Simulation summary

| compound | system | theory | remark | result |
|---|---|---|---|---|
| bare (111) face of copper | reaction Ta(NMe2)5 → Ta(NMe2)4* + NMe2* (Ta(NMe2)5 = pentakis(dimethylamido)tantalum) at a full inhibitor layer of aniline (bound by aniline → C6H6N* + ½ H2; 5.4 per nm²), supercell area of 1.48 nm² | rev-vdW-DF2//r²SCAN+rVV10 | not checked against measurements; a higher saddle may lie on the way; a surface atom is drawn up, over an unknown barrier; an unconfirmed saddle | transition-state energy relative to the separated reactants 2.06 eV; activation energy from the adsorbed state 2.62 eV; shift of the transition-state energy by the inhibitor, inhibited less uninhibited surface, each at its best site 1.69 eV |
| W(110) + (2×1)-O(3-fold hollow) at θ = 1/2 | reaction HfCl4 → HfCl3* + Cl* at a full inhibitor layer of butanethiol (bound by BuSH → C4H9S* + ½ H2; 5.3 per nm²), supercell area of 1.70 nm² | r²SCAN+rVV10 | not checked against measurements; from a constrained structure, not a true saddle | transition-state energy relative to the separated reactants 4.24 eV; activation energy from the adsorbed state 4.65 eV |
| bare TiN(100) | reaction Ru(EtCp)2 → C14H17Ru* + H* (by C-H scission, on the surface's metal atoms; Ru(EtCp)2 = bis(ethylcyclopentadienyl)ruthenium) at a full inhibitor layer of CF3C2H4SH (bound by CF3C2H4SH → C3H4SF3* + ½ H2; 5.6 per nm²), 1.78 nm² cell | optB88-vdW//r²SCAN+rVV10 | not checked against measurements; from a constrained structure, not a true saddle | transition-state energy relative to the separated reactants 5.96 eV; activation energy from the adsorbed state 6.90 eV; shift of the transition-state energy by the inhibitor, inhibited less uninhibited surface, each at its best site 5.75 eV |
| OH-terminated amorphous HfO2 (6.7 OH nm⁻²) | reaction O-H* + HfCl4 → O-HfCl3* + HCl at a full inhibitor layer of 1,2,4-triazole (bound by triazole + OH* → C2H2N3* + H2O; 4.2 per nm²), supercell area of 1.19 nm² | optB88-vdW//r²SCAN+rVV10 | not checked against measurements; from a constrained structure, not a true saddle; one patch of a glass that a learned potential made | transition-state energy relative to the separated reactants 1.11 eV; activation energy from the adsorbed state 2.55 eV; shift of the transition-state energy by the inhibitor, inhibited less uninhibited surface, each at its best site 2.60 eV |
| bare (0001) face of ruthenium | reaction [C4H9Si]H* + Hf(NMe2)4 → [C4H9Si]Hf(NMe2)3* + HNMe2 (Hf(NMe2)4 = tetrakis(dimethylamido)hafnium) at a full inhibitor layer of butylsilane (bound by SiH3(nBu) → SiC4H10* + H2; 6.3 per nm²), supercell area of 1.57 nm² | rev-vdW-DF2//r²SCAN+rVV10 | not checked against measurements; from a constrained structure, not a true saddle; the reference layer relaxed to a lower form | transition-state energy relative to the separated reactants 11.00 eV; activation energy from the adsorbed state 11.58 eV |
| OH-terminated amorphous SiO2 (4.1 OH nm⁻²) | reaction [C8H17O3P]H* + HfCl4 → [C8H17O3P]HfCl3* + HCl at a full inhibitor layer of octylphosphonic acid (bound by OctPO3H2 + OH* → PC8H18O3* + H2O; 4.1 per nm²), supercell area of 1.45 nm² | HSE06-D3(BJ)//r²SCAN+rVV10 | not checked against measurements; a higher saddle may lie on the way; from a constrained structure, not a true saddle; one patch of a glass that a learned potential made; the slab has a lower form; the top may be a constrained point on the way into the layer | transition-state energy relative to the separated reactants -0.03 eV |
| bare (110) face of molybdenum | reaction Mo(CO)6 → Mo(CO)5* + CO* at a full inhibitor layer of butanethiol (bound by BuSH → C4H9S* + ½ H2; 5.9 per nm²), less one molecule per cell,, supercell area of 1.54 nm² | r²SCAN+rVV10 | not checked against measurements; the inhibitors move aside, over an unknown barrier; the top may be a constrained point on the way into the layer; the top of the way in, as none of the reaction's own was located | transition-state energy relative to the separated reactants 1.21 eV; shift of the transition-state energy by the inhibitor, inhibited less uninhibited surface, each at its best site 6.52 eV |
| bare (0001) face of cobalt | reaction MoCl5 → MoCl4* + Cl* at a full inhibitor layer of butanethiol (bound by BuSH → C4H9S* + ½ H2; 6.1 per nm²), supercell area of 1.47 nm² | rev-vdW-DF2//r²SCAN+rVV10 | not checked against measurements; a surface atom is drawn up, over an unknown barrier; from a constrained structure, not a true saddle | transition-state energy relative to the separated reactants 2.34 eV |